Computed values

- Au1 Cu2 In2 Ni1 (space group P3m1, No. 156): MACE-MPA-0 (machine-learned potential) average volume per atom 15.8 Å3/atom
- GaAl3O6 (space group R-3): MACE-MPA-0 (machine-learned potential) average volume per atom 9.0 Å3/atom